Relaxed structures from a DFT study of Li on Al's site in InAl3P4 (P-43m)

They can include metastable forms and reference structures, such as a clean host or a free molecule. Learned potentials proposed many of the starting structures, and made any amorphous part.

A periodic cell (Al17In6LiP24), relaxed in HSE06:
48
Lattice="-5.5794 -5.5794 5.5794 -5.5794 5.5794 5.5794 -5.5794 0 -11.1589" pbc="T T T"
P -7.054 -1.413 -9.67
P -9.724 -1.456 -6.995
P -7.186 1.481 -6.968
Al -8.301 -2.774 -5.606
In -5.581 0.076 -5.627
In -11.174 -5.497 -5.509
In -11.204 -0.061 -5.511
Al -8.452 2.811 -5.534
P -9.57 -4.088 -4.156
P -6.998 -1.429 -4.139
P -9.753 1.431 -4.083
Li -11.186 -2.777 -2.79
Al -8.34 0.005 -2.79
Al -2.794 0.002 -2.778
Al -11.167 2.823 -2.78
P -12.583 1.434 -1.479
P -7.03 1.479 -1.462
P -9.701 4.163 -1.466
P -7.004 -4.115 -1.442
P -9.568 -1.479 -1.429
P -4.126 -1.453 -1.442
In -11.135 -0.068 -0.058
Al -8.308 -2.787 0.037
In -5.599 0.005 0
Al -8.381 2.804 -0.013
P -12.615 -1.453 1.44
P -9.704 1.44 1.435
P -9.685 -4.12 1.451
P -7.017 -1.44 1.497
P -4.174 1.47 1.47
P -7.05 4.128 1.458
Al -11.164 -2.792 2.759
Al -5.597 -2.785 2.836
Al -13.91 0.029 2.79
Al -8.384 -0.001 2.799
Al -2.846 0.029 2.815
Al -11.145 2.794 2.783
Al -5.615 2.802 2.822
P -9.746 -1.45 4.1
P -7.069 -4.113 4.153
P -7.057 1.442 4.158
P -4.172 4.159 4.158
Al -8.448 -2.78 5.567
In -11.148 0.005 5.6
Al -8.373 2.807 5.61
P -7.191 -1.469 7.023
P -9.726 1.489 7.062
Al -8.414 0.013 8.376

A periodic cell (Al17In6LiP24, charge +1, net moment 1 μB), relaxed in HSE06 with forces of up to 0.11 eV/Å left:
48
Lattice="-5.5794 -5.5794 5.5794 -5.5794 5.5794 5.5794 -5.5794 0 -11.1589" pbc="T T T"
P -7.067 -1.423 -9.611
P -9.758 -1.51 -6.96
P -7.272 1.406 -6.929
In -5.49 0.106 -5.703
Al -8.283 -2.716 -5.515
In -11.214 -0.049 -5.519
Al -8.497 2.796 -5.508
In -11.25 -5.419 -5.386
P -6.847 -1.404 -4.208
P -9.776 1.413 -4.063
P -9.531 -3.717 -3.703
Al -8.273 -0.041 -2.921
Al -5.586 2.77 -2.851
Li -11.584 -2.757 -2.793
Al -2.773 -0.004 -2.795
Al -11.171 2.8 -2.738
P -9.485 -1.857 -1.87
P -4.096 -1.472 -1.482
P -7.03 1.417 -1.514
P -9.639 4.15 -1.507
P -12.618 1.437 -1.416
P -15.374 -1.334 -1.301
In -11.14 -0.204 -0.197
Al -8.242 -2.884 -0.063
Al -8.338 2.773 -0.052
In -5.57 -0.008 -0.029
P -9.679 1.328 1.289
P -9.644 -4.097 1.419
P -12.623 -1.457 1.405
P -7.041 -1.454 1.412
P -4.195 1.462 1.501
P -7.034 4.11 1.453
Al -11.059 2.737 2.701
Al -5.638 -2.774 2.81
Al -8.373 -0.018 2.753
Al -13.821 0.055 2.843
Al -2.913 -0.022 2.85
Al -5.619 2.831 2.866
P -9.731 -1.477 4.058
P -12.417 1.41 4.136
P -7.067 1.434 4.146
P -7.073 -4.088 4.174
Al -8.497 -2.798 5.571
In -11.062 -0.055 5.632
Al -8.362 2.81 5.599
P -7.338 -1.336 6.98
P -9.735 1.524 7.071
Al -8.489 0.079 8.445

A periodic cell (Al17In6LiP24, charge +4), relaxed in DD-RSH-CAM with forces of up to 0.11 eV/Å left:
48
Lattice="-5.5794 -5.5794 5.5794 -5.5794 5.5794 5.5794 -5.5794 0 -11.1589" pbc="T T T"
P -6.897 1.575 -7.144
Al -8.362 2.858 -5.662
Al -8.44 -2.706 -5.562
In -5.694 -0.078 -5.489
P -9.795 -4.056 -4.058
P -7.136 -1.469 -4.072
P -9.724 1.53 -4.137
P -11.186 -2.655 -2.918
Al -2.852 0.025 -2.86
Al -5.663 2.78 -2.853
Al -5.613 -2.787 -2.801
Al -8.443 0.023 -2.821
Al -11.203 2.892 -2.828
P -7.107 -4.09 -1.478
P -9.797 -1.52 -1.52
P -4.177 -1.402 -1.509
P -7.123 1.477 -1.498
P -9.754 4.208 -1.486
Li -9.809 -4.147 -1.419
P -12.641 1.554 -1.44
In -11.213 0.015 -0.051
In -5.607 0.072 -0.063
Al -8.437 2.823 -0.055
In -0.084 0.05 0.005
Al -8.312 -2.706 0.061
P -9.752 -4.083 1.385
P -12.641 -1.449 1.378
P -1.509 -1.427 1.411
P -7.057 -1.321 1.44
P -9.774 1.49 1.381
P -7.128 4.143 1.411
P -4.146 1.55 1.462
Al -5.64 -2.683 2.724
Al -13.902 -0.044 2.726
Al -8.459 0.064 2.722
Al -2.746 0.089 2.702
Al -5.679 2.87 2.737
P -7.034 -4.096 4.039
P -9.82 -1.384 4.031
P -4.113 -1.407 4.056
P -7.156 1.51 4.082
Al -8.719 -3.03 5.209
In -5.411 0.277 5.312
Al -8.437 2.88 5.534
In -11.264 0.004 5.562
P -9.808 1.543 6.943
Al -8.739 0.4 8.631
P -9.751 -1.412 9.664

A periodic cell (Al17In6LiP24, charge +3, net moment 1 μB), relaxed in DD-RSH-CAM with forces of up to 0.12 eV/Å left:
48
Lattice="-5.5794 -5.5794 5.5794 -5.5794 5.5794 5.5794 -5.5794 0 -11.1589" pbc="T T T"
P -6.908 1.558 -7.134
Al -8.411 2.822 -5.67
Al -8.47 -2.695 -5.607
In -5.703 -0.086 -5.492
P -9.805 1.462 -4.22
P -9.787 -4.059 -4.066
P -7.161 -1.471 -4.082
P -11.181 -2.667 -2.909
Al -2.839 0.042 -2.854
Al -8.474 0.057 -2.853
Al -5.651 2.79 -2.858
Al -11.18 2.866 -2.858
Al -5.618 -2.773 -2.814
P -7.1 -4.089 -1.48
P -9.785 -1.511 -1.521
P -4.177 -1.393 -1.516
P -7.119 1.479 -1.512
P -12.644 1.559 -1.465
P -9.752 4.21 -1.496
Li -9.796 -4.141 -1.387
In -11.229 0.016 -0.066
In -5.58 0.104 -0.06
Al -8.426 2.834 -0.06
Al -8.292 -2.681 0.06
P -9.74 -4.078 1.37
P -12.656 -1.465 1.359
P -1.51 -1.423 1.413
P -9.779 1.496 1.367
P -4.105 1.581 1.445
P -7.11 4.146 1.42
P -7.03 -1.307 1.45
Al -13.899 -0.041 2.712
Al -8.436 0.105 2.73
Al -2.78 0.079 2.726
Al -5.589 -2.664 2.751
Al -5.647 2.852 2.753
P -7.027 -4.065 4.036
P -9.797 -1.375 4.011
P -4.183 -1.324 4.127
P -7.096 1.499 4.094
Al -8.577 -2.871 5.295
Al -8.412 2.87 5.5
In -5.662 -5.527 5.568
In -5.812 -0.051 5.629
In -11.24 0.004 5.557
P -9.796 1.559 6.928
Al -8.628 0.33 8.497
P -9.733 -1.39 9.645

A periodic cell (Al17In6LiP24, charge +2), relaxed in DD-RSH-CAM:
48
Lattice="-5.5794 -5.5794 5.5794 -5.5794 5.5794 5.5794 -5.5794 0 -11.1589" pbc="T T T"
P -6.911 1.53 -7.11
Al -8.475 2.781 -5.671
Al -8.497 -2.698 -5.649
In -5.695 -0.101 -5.483
P -9.91 1.373 -4.269
P -9.773 -4.077 -4.064
P -7.176 -1.481 -4.099
P -11.155 -2.714 -2.865
Al -8.501 0.064 -2.876
Al -11.193 2.845 -2.886
Al -5.636 2.801 -2.851
Al -5.62 -2.76 -2.82
Al -2.809 0.075 -2.836
P -7.096 -4.091 -1.485
P -9.772 -1.516 -1.501
P -4.173 -1.369 -1.529
P -12.675 1.53 -1.518
P -7.124 1.483 -1.52
P -9.754 4.194 -1.509
Li -9.767 -4.167 -1.363
In -11.26 0.019 -0.08
In -5.542 0.15 -0.055
Al -8.418 2.848 -0.052
Al -8.27 -2.668 0.068
P -12.677 -1.496 1.342
P -9.729 -4.075 1.373
P -1.529 -1.403 1.411
P -7.002 -1.285 1.447
P -9.791 1.496 1.354
P -4.051 1.643 1.407
P -7.085 4.152 1.435
Al -13.893 -0.055 2.704
Al -8.433 0.124 2.736
Al -2.83 0.086 2.739
Al -5.567 -2.665 2.771
Al -5.614 2.83 2.767
P -9.778 -1.375 4.014
P -7.044 -4.002 4.077
P -7.066 1.489 4.1
P -4.261 -1.276 4.187
In -5.662 -5.52 5.54
Al -8.358 -2.576 5.46
Al -8.405 2.87 5.471
In -11.219 0.011 5.55
In -6.147 -0.249 5.773
P -9.783 1.572 6.922
Al -8.492 0.194 8.287
P -9.711 -1.369 9.619

A periodic cell (Al17In6LiP24, charge +1, net moment 1 μB), relaxed in DD-RSH-CAM with forces of up to 0.12 eV/Å left:
48
Lattice="-5.5794 -5.5794 5.5794 -5.5794 5.5794 5.5794 -5.5794 0 -11.1589" pbc="T T T"
P -7.058 -1.451 -9.678
P -7.217 1.338 -6.908
Al -8.321 -2.762 -5.587
In -11.153 -0.006 -5.551
In -5.496 0.02 -5.596
Al -8.435 2.827 -5.534
P -9.579 -4.164 -4.16
P -7.006 -1.42 -4.141
P -9.722 1.458 -4.092
Li -11.225 -2.823 -2.776
Al -8.328 0.03 -2.805
Al -2.792 -0.004 -2.784
Al -11.168 2.804 -2.779
P -7.002 -4.108 -1.461
P -4.126 -1.455 -1.457
P -12.607 1.461 -1.459
P -7.016 1.481 -1.46
P -9.674 4.122 -1.48
P -9.59 -1.432 -1.449
Al -8.325 -2.794 0.005
In -11.148 -0.026 -0.042
In -5.594 -0.004 -0.005
In -0.051 0.04 0.044
Al -8.358 2.797 -0.007
P -12.591 -1.466 1.44
P -9.694 1.454 1.43
P -9.672 -4.102 1.464
P -7.037 -1.438 1.476
P -4.162 1.468 1.473
P -7.039 4.125 1.467
Al -11.142 -2.785 2.782
Al -5.609 -2.786 2.806
Al -13.885 -0.01 2.805
Al -8.373 0.017 2.79
Al -2.869 -0.032 2.773
Al -11.136 2.793 2.771
Al -5.609 2.796 2.817
P -7.062 -4.112 4.131
P -9.709 -1.436 4.107
P -4.151 -1.483 4.152
P -7.059 1.457 4.155
P -4.16 4.152 4.155
Al -8.427 -2.809 5.566
In -11.155 -0.004 5.587
Al -8.386 2.8 5.599
P -7.192 -1.37 6.976
P -9.733 1.481 7.046
Al -8.426 0.044 8.412

A periodic cell (Al17In6LiP24, net moment 2 μB), relaxed in DD-RSH-CAM:
48
Lattice="-5.5794 -5.5794 5.5794 -5.5794 5.5794 5.5794 -5.5794 0 -11.1589" pbc="T T T"
P -7.057 -1.438 -9.675
P -9.722 -1.489 -6.999
P -7.185 1.453 -7.033
In -5.548 0.07 -5.662
Al -8.31 -2.794 -5.586
Al -8.435 2.792 -5.57
In -11.183 -5.502 -5.498
In -11.18 -0.072 -5.507
P -6.98 -1.419 -4.172
P -9.566 -4.113 -4.11
P -9.728 1.44 -4.105
Li -11.163 -2.805 -2.79
Al -8.308 0.022 -2.823
Al -2.789 -0.006 -2.789
Al -11.162 2.798 -2.791
P -6.983 -4.13 -1.468
P -9.54 -1.455 -1.468
P -4.12 -1.466 -1.464
P -12.596 1.443 -1.477
P -7.016 1.478 -1.471
P -9.68 4.135 -1.489
In -11.145 -0.068 -0.074
Al -8.301 -2.807 0.002
In -5.597 -0.012 -0.013
Al -8.366 2.799 -0.017
P -9.674 -4.116 1.439
P -12.599 -1.487 1.421
P -9.694 1.429 1.411
P -7.029 -1.451 1.478
P -4.18 1.45 1.466
P -7.037 4.118 1.463
Al -11.141 -2.794 2.761
Al -5.603 -2.792 2.818
Al -13.878 -0.012 2.775
Al -8.372 0.004 2.791
Al -2.866 -0.014 2.799
Al -11.136 2.789 2.751
Al -5.608 2.788 2.829
P -7.067 -4.114 4.144
P -9.712 -1.457 4.099
P -7.047 1.428 4.17
P -4.182 4.161 4.168
Al -8.437 -2.801 5.582
In -11.14 -0.011 5.587
Al -8.374 2.798 5.599
P -7.195 -1.46 7.057
P -9.728 1.48 7.052
Al -8.431 0.022 8.396

A periodic cell (Al17In6LiP24, charge -1, net moment 1 μB), relaxed in DD-RSH-CAM with forces of up to 0.13 eV/Å left:
48
Lattice="-5.5794 -5.5794 5.5794 -5.5794 5.5794 5.5794 -5.5794 0 -11.1589" pbc="T T T"
P -7.052 -1.437 -9.674
Al -8.399 0.005 -8.304
P -9.727 -1.485 -7.004
P -7.102 1.448 -7.028
Al -8.319 -2.798 -5.592
In -5.616 0.032 -5.63
Al -8.401 2.727 -5.591
In -11.163 -5.534 -5.521
P -9.569 -4.133 -4.121
P -6.994 -1.466 -4.131
P -9.732 1.432 -4.109
Li -11.237 -2.794 -2.805
Al -8.329 0.002 -2.813
Al -2.789 -0.002 -2.788
Al -11.155 2.79 -2.794
P -7.004 -4.146 -1.452
P -9.565 -1.483 -1.479
P -4.122 -1.467 -1.461
P -12.602 1.436 -1.49
P -7.013 1.471 -1.474
P -9.695 4.134 -1.466
P -15.296 -1.438 -1.436
In -11.15 -0.081 -0.085
Al -8.32 -2.8 0.007
In -5.578 0.004 0.002
Al -8.372 2.787 -0.021
P -9.685 -4.14 1.431
P -12.61 -1.498 1.415
P -9.712 1.426 1.413
P -7.043 4.121 1.448
P -7.02 -1.456 1.478
P -4.128 1.459 1.467
Al -11.14 -2.796 2.749
Al -5.594 -2.799 2.826
Al -13.892 -0.029 2.78
Al -8.368 0.011 2.782
Al -11.149 2.768 2.777
Al -5.585 2.802 2.797
P -9.713 -1.46 4.083
P -7.04 1.47 4.117
P -7.065 -4.122 4.15
Al -8.393 -2.742 5.593
In -11.131 -0.016 5.584
In -5.639 -0.038 5.611
Al -8.362 2.798 5.591
P -7.113 -1.448 7.029
P -9.726 1.487 7.043
Al -8.39 -0.005 8.327

A periodic cell (Al17In6LiP24, charge -2), relaxed in DD-RSH-CAM:
48
Lattice="-5.5794 -5.5794 5.5794 -5.5794 5.5794 5.5794 -5.5794 0 -11.1589" pbc="T T T"
P -7.042 -1.437 -9.691
Al -8.385 -0.006 -8.301
P -9.716 -1.491 -6.997
P -7.086 1.448 -7.044
Al -8.359 -2.856 -5.556
In -5.638 0.018 -5.619
Al -8.382 2.724 -5.6
P -9.659 -4.129 -4.111
P -7.032 -1.466 -4.111
P -9.718 1.441 -4.102
Li -11.164 -2.784 -2.792
Al -5.591 -2.79 -2.781
Al -2.793 0.013 -2.789
Al -11.16 2.788 -2.789
Al -8.365 -0.007 -2.748
P -7.047 -4.13 -1.457
P -9.643 -1.456 -1.461
P -4.123 -1.453 -1.451
P -12.603 1.443 -1.477
P -7.009 1.489 -1.464
P -9.697 4.141 -1.467
Al -8.367 -2.739 -0.012
In -16.68 0.019 0.036
In -11.116 -0.04 -0.049
In -5.587 0.009 0.009
Al -8.379 2.799 -0.012
P -9.691 -4.137 1.423
P -12.603 -1.488 1.417
P -7.039 4.131 1.45
P -7.026 -1.451 1.489
P -9.715 1.471 1.456
P -4.115 1.451 1.459
Al -11.144 -2.789 2.745
Al -13.937 -0.005 2.721
Al -5.599 -2.789 2.835
Al -8.371 0.026 2.79
Al -5.573 2.791 2.781
P -9.714 -1.454 4.09
P -7.028 1.473 4.124
P -4.128 4.112 4.111
P -7.052 -4.138 4.156
Al -8.374 -2.739 5.593
In -11.151 0.009 5.568
In -5.623 -0.039 5.622
Al -8.362 2.8 5.595
P -7.096 -1.452 7.038
P -9.731 1.488 7.047
Al -8.375 -0.008 8.329

A periodic cell (Al17In6LiP24, charge -1, net moment 1 μB), relaxed in DD-RSH-CAM:
48
Lattice="-5.5794 -5.5794 5.5794 -5.5794 5.5794 5.5794 -5.5794 0 -11.1589" pbc="T T T"
Al -8.402 0.005 -8.297
P -7.099 1.445 -7.03
Al -8.308 -2.762 -5.602
In -5.615 0.035 -5.626
Al -8.395 2.73 -5.591
P -9.526 -4.199 -4.187
P -6.996 -1.449 -4.119
P -9.729 1.45 -4.102
Li -11.249 -2.787 -2.793
Al -8.355 -0.003 -2.788
Al -2.808 0.009 -2.791
Al -11.166 2.786 -2.786
P -9.594 -1.511 -1.502
P -4.13 -1.46 -1.458
P -12.604 1.431 -1.469
P -7.024 1.471 -1.473
P -9.701 4.125 -1.461
P -7.005 -4.127 -1.448
P -15.297 -1.43 -1.432
In -11.118 -0.085 -0.087
Al -8.345 -2.782 0.003
In -5.587 0.01 0.005
In -0.047 0.029 0.041
Al -8.365 2.796 -0.012
P -9.706 -4.123 1.44
P -12.606 -1.487 1.411
P -9.706 1.437 1.415
P -7.03 -1.45 1.477
P -1.487 -1.447 1.489
P -4.136 1.457 1.478
P -7.045 4.128 1.468
Al -11.152 -2.783 2.766
Al -5.602 -2.793 2.818
Al -13.877 -0.043 2.81
Al -8.37 0.019 2.785
Al -11.146 2.773 2.771
Al -5.588 2.802 2.807
P -7.078 -4.111 4.141
P -9.712 -1.45 4.093
P -7.044 1.473 4.13
P -4.164 -1.475 4.154
Al -8.404 -2.744 5.6
In -11.147 -0.013 5.585
In -5.637 -0.024 5.626
Al -8.379 2.796 5.594
P -7.114 -1.449 7.025
P -9.736 1.477 7.046
Al -8.384 -0.001 8.33

A periodic cell (Al17In6LiP24), relaxed in DD-RSH-CAM:
48
Lattice="-5.5794 -5.5794 5.5794 -5.5794 5.5794 5.5794 -5.5794 0 -11.1589" pbc="T T T"
P -7.057 -1.414 -9.668
P -9.721 -1.46 -6.998
P -7.19 1.486 -6.974
Al -8.299 -2.775 -5.606
In -5.58 0.078 -5.631
In -11.175 -5.495 -5.507
In -11.204 -0.064 -5.51
Al -8.453 2.81 -5.534
P -9.566 -4.083 -4.15
P -6.998 -1.429 -4.139
P -9.752 1.433 -4.08
Li -11.185 -2.776 -2.79
Al -8.338 0.005 -2.791
Al -2.795 0.002 -2.777
Al -11.168 2.823 -2.78
P -12.585 1.436 -1.481
P -7.032 1.482 -1.464
P -9.699 4.161 -1.469
P -7.005 -4.113 -1.443
P -9.563 -1.483 -1.434
P -4.123 -1.456 -1.445
In -11.136 -0.07 -0.059
Al -8.307 -2.786 0.038
In -5.6 0.005 -0.001
Al -8.382 2.804 -0.013
P -12.618 -1.456 1.442
P -9.702 1.442 1.436
P -9.682 -4.118 1.453
P -7.018 -1.442 1.499
P -4.172 1.472 1.471
P -7.052 4.126 1.46
Al -11.164 -2.792 2.758
Al -5.598 -2.785 2.837
Al -13.908 0.028 2.791
Al -8.384 -0.001 2.799
Al -2.847 0.028 2.815
Al -11.145 2.794 2.782
Al -5.616 2.802 2.823
P -9.744 -1.452 4.096
P -7.072 -4.111 4.152
P -7.059 1.444 4.157
P -4.171 4.158 4.157
Al -8.45 -2.779 5.566
In -11.147 0.005 5.6
Al -8.373 2.808 5.61
P -7.194 -1.473 7.029
P -9.725 1.492 7.064
Al -8.415 0.013 8.377

A periodic cell (Al17In6LiP24, charge +1, net moment 1 μB), relaxed in DD-RSH-CAM with forces of up to 0.11 eV/Å left:
48
Lattice="-5.5794 -5.5794 5.5794 -5.5794 5.5794 5.5794 -5.5794 0 -11.1589" pbc="T T T"
P -7.068 -1.425 -9.61
P -9.755 -1.514 -6.963
P -7.277 1.412 -6.933
In -5.489 0.109 -5.707
Al -8.283 -2.716 -5.515
In -11.214 -0.052 -5.517
Al -8.499 2.797 -5.507
In -11.246 -5.413 -5.38
P -6.848 -1.405 -4.208
P -9.774 1.414 -4.06
P -9.53 -3.716 -3.701
Al -8.273 -0.042 -2.92
Al -5.588 2.771 -2.853
Li -11.582 -2.757 -2.792
Al -2.773 -0.005 -2.794
Al -11.172 2.8 -2.737
P -9.481 -1.86 -1.874
P -4.094 -1.476 -1.485
P -7.032 1.419 -1.516
P -9.636 4.147 -1.51
P -12.619 1.438 -1.416
P -15.373 -1.334 -1.302
In -11.138 -0.209 -0.202
Al -8.241 -2.883 -0.064
Al -8.338 2.773 -0.052
In -5.57 -0.008 -0.03
P -9.679 1.329 1.289
P -9.642 -4.095 1.421
P -12.625 -1.457 1.406
P -7.043 -1.454 1.415
P -4.193 1.464 1.504
P -7.037 4.108 1.455
Al -11.059 2.736 2.7
Al -5.64 -2.774 2.811
Al -8.373 -0.017 2.752
Al -2.914 -0.023 2.85
Al -13.821 0.056 2.843
Al -5.619 2.831 2.867
P -9.73 -1.48 4.053
P -12.417 1.411 4.135
P -7.068 1.436 4.145
P -7.075 -4.088 4.173
Al -8.497 -2.797 5.571
In -11.059 -0.056 5.633
Al -8.361 2.81 5.599
P -7.341 -1.34 6.985
P -9.733 1.528 7.074
Al -8.49 0.08 8.446
